Computed values

With SCAN+rVV10, we obtain for TiSnPtSe₆ in P3m1 (biaxial ε∥ = +1.2%, (0001) plane) a DOS within ~0.2 eV of EF of 0.153 states/eV per atom, an E_strained − E_unstrained of 3.143 meV atom⁻¹ and a mean biaxial stress (tension positive) of 1.735 GPa.

Calculations on GaAl₃As₂PSb in Pm (+1% (001) biaxial strain, out-of-plane dimension fixed) with PBEsol yield a min. optical phonon freq. at Γ (imag. as negative) of 52.33 cm^-1.

With MACE-MPA-0 (machine-learned potential), we obtain for Sr₂ScPO₆ in Fm3̄m an enthalpy of formation of -3.0 eV per atom.

Calculations on Hf₄AuC₂S in P6̄m2 with HSE03 yield a calculated band gap of 0.0 eV.

With r2SCAN+rVV10+SOC, we obtain for ordered Sn₀.₅Ge₁.₅C₃ in I4̄m2 an enthalpy of formation of 0.9 eV per atom.

Calculations on Li₂CuPS₄ in I4̄ with r2SCAN yield a density ρ of 2.637 g/cm^3, a mean NN distance of 2.188 angstrom, a lattice parameter a of 5.514 angstrom, a unit-cell parameter c of 9.802 angstrom and an avg. NN distance at the Li site (4 neighbors) of 2.452 angstrom.

With optB88-vdW, we obtain for BaAu₂Si in Pmmn a DOS within ~0.2 eV of EF of 0.479 states/eV per atom.

Calculations on LiLu₂RuO₆ in P2₁/c (-0.8% strain applied along the [010] axis) with HSE06 (remark: without LO-TO splitting) yield a top zone-centre optical mode of 717 cm^-1.